DFT results

At the r2SCAN meta-GGA level, Ta₃NbN₅ (tantalum niobium nitride) in Cm shows a mean distance from Ta to its 6 nearest neighbours of 2.152 Å and a mean distance from Nb to its 6 nearest neighbours of 2.188 Å.

At the r2SCAN meta-GGA level, TaNb₂Mo₅C₈ (tantalum niobium molybdenum carbide) in Pm shows a mean distance from Ta to its 6 nearest neighbours of 2.242 Å and a mean distance from Mo to its 6 nearest neighbours of 2.212 Å.

At the r2SCAN meta-GGA level, Ta₅Nb₂MoC₈ (tantalum niobium molybdenum carbide) in Pm shows a mean distance from Ta to its 6 nearest neighbours of 2.262 Å and a mean distance from Mo to its 6 nearest neighbours of 2.228 Å.